* Sr₂VN₃ in C2/c, No. 15: MACE-MPA-0 (machine-learned potential) formation energy -1.16 eV atom⁻¹